Calculated properties

r2SCAN+rVV10 run on monoclinic Pb3SSeTe (space group No. 12) (remark: doubtful: it includes the strain energy of another functional's geometry) finished: energy of formation = -0.62 eV per atom
r2SCAN run on tetragonal Al5NiRu4 (space group No. 123), (101) slab, 11.7 Å film finished: work function = 3.81 eV
SevenNet-l3i5 (machine-learned potential) run on monoclinic VCsSe2 (space group No. 15) finished: bulk modulus = 11 GPa
r2SCAN run on Cs3AgAuI (space group C2/c) finished: energy of mixing from Cs3Au2I and Cs3Ag2I in the C2/c structure = 0.906 meV/atom
PBEsol run on monoclinic In3NPSb (space group No. 8), neutral Va_In center (site 6 of 6), 36-atom cell finished: density of states within about 0.4 eV of the Fermi level = 0.240 states/eV per atom
HSE06 run on Ti2V13W12 (space group Cm), far pair finished: density of states within about 0.4 eV of the Fermi level = 0.869 states/eV per atom
PBEsol run on SrPd2Al (space group Pmmn), (010) surface, 13.7 Å film finished: calculated band gap = 0.00 eV
HSE06 run on NiPt, (001) film, about 8 Å thick finished: net moment = 0.76 μB per atom
r2SCAN run on Ti6Bi2N (space group P-3m1) finished: lattice constant a = 5.973 Å, lattice constant c = 4.879 Å, density = 7.923 g/cm³, mean distance to the nearest neighbour = 2.281 Å, shortest distance between two atoms = 2.079 Å
HSE12s+SOC run on monoclinic Bi2ZnO4 (space group No. 12), (010) slab, 3.4 Å film finished: electron affinity = 3.45 eV
PBEsol run on ZnAl5S8 (space group F-43m), Se substituting for S (next to 3 Al and 1 Zn), 1 in 32 (remark: doubtful) finished: density of states within about 0.4 eV of the Fermi level = 0.160 states/eV per atom
PBEsol run on cubic tin(IV) sulfide (SnS2) (space group No. 227), Cu_Sn center, 6.25% Cu finished: calculated gap between filled and empty levels = 0.000 eV
r2SCAN run on trigonal Y3AsTe2 (space group No. 164), neutral Va_Te center, 54-atom cell finished: mean outward shift of the defect site's first shell of neighbours = -0.207 Å, largest shift of a host atom = 0.349 Å
PBEsol run on orthorhombic Ni3Y2 (space group No. 64), (110) slab, 8.8 Å film finished: density of states within about 0.2 eV of the Fermi level = 0.819 states/eV per atom
PBEsol run on AgAuS2 (space group P21/c) finished: shear modulus (Hill average) = 14.21 GPa, Young's modulus (Hill average) = 38.37 GPa, Poisson's ratio (Hill average) = 0.350
r2SCAN run on monoclinic CuRh3 (space group No. 12), neutral Va_Rh center (site 2 of 3), 32-atom cell finished: mean outward shift of the defect site's first shell of neighbours = -0.032 Å, largest shift of a host atom = 0.050 Å
PBEsol run on A15 RhCr3, Ni_Rh center, 1 in 8 finished: density of states within about 0.4 eV of the Fermi level = 1.391 states/eV per atom
optPBE-vdW run on tetragonal Ni3NbCa2As4 (space group No. 115), neutral Va_As center (site 3 of 3), 30-atom cell, from the pure elements (remark: doubtful: it includes the strain energy of another functional's geometry) finished: defect formation energy = 3.43 eV
MACE-MPA-0 (machine-learned potential) run on Sc2PdAg (space group P4/mmm), neutral Sc-on-Ag antisite, 32-atom cell, from the pure elements finished: defect formation energy = 1.05 eV
HLE16 run on triclinic SnRbCl2I (space group No. 2) (remark: doubtful) finished: mean electron mass = 0.36 electron masses
WC run on tetragonal Al4Cu2Ag (space group No. 107), (100) slab, 6.9 Å film (remark: doubtful: the cell's symmetry or starting geometry may have kept it from a lower structure) finished: work function = 3.91 eV
PBEsol run on orthorhombic Au2CeGe2 (space group No. 69) finished: largest spin moment on one atom = 0.682 μB [experiment: Au2CeGe2 (I4/mmm): ordered moment = 1.88 μB (for Ce)]
HISS run on rhombohedral ZnNiY2O6 (space group No. 148), (11-20) slab, 8.1 Å film finished: calculated smallest direct gap = 2.604 eV
HSE06 run on monoclinic Sn3TeSe3 (space group No. 11), (100) slab, 8.8 Å film finished: work function = 5.04 eV